DFT results

[strained cells' stresses (r²SCAN)] SnCaBa in Pnma: longitudinal modulus, as AMSET was given it = 56 GPa